| Formula | Space group | Method | Remark | Pugh's ratio B/G | Longitudinal wave speed cL [km s⁻¹] | Sound velocity vT (shear mode) [km s⁻¹] | Average elastic wave velocity vm [km s⁻¹] | Characteristic Debye temperature Θ [K] | Amorphous limit of the lattice thermal conductivity [W/m·K] |
|---|---|---|---|---|---|---|---|---|---|
| Al₂Cu₄MnTi | No. 123 | r²SCAN | metallic, and in good metals electrons carry most of the heat | 2.31 | 5.80 | 3.04 | 3.40 | 428 | 1.2 |
| CaLa₅Y₄ | No. 123 | r²SCAN | metallic, and in good metals electrons carry most of the heat | 1.49 | 3.33 | 1.98 | 2.19 | 196 | 0.36 |
| Ni₄P₂Yb | No. 136 | r²SCAN | metallic, and in good metals electrons carry most of the heat | 2.11 | 5.67 | 3.06 | 3.41 | 437 | 1.2 |
| EuNi2Ge2 | I4/mmm | r²SCAN | metallic, and in good metals electrons carry most of the heat | 2.16 | 4.34 | 2.32 | 2.59 | 301 | 0.76 |
| MnO₆SnY₂ | No. 146 | r2SCAN+U | - | 2.37 | 6.18 | 3.21 | 3.59 | 454 | 1.3 |
| PuCoC2 | Amm2 | r²SCAN | metallic, and in good metals electrons carry most of the heat | 1.72 | 5.19 | 2.97 | 3.30 | 425 | 1.2 |
| AtCdSb | No. 11 | r2SCAN+rVV10 | - | 1.55 | 2.08 | 1.22 | 1.36 | 119 | 0.22 |
| AgIn₄Ir | No. 140 | r²SCAN | metallic, and in good metals electrons carry most of the heat | 4.02 | 3.42 | 1.48 | 1.67 | 180 | 0.46 |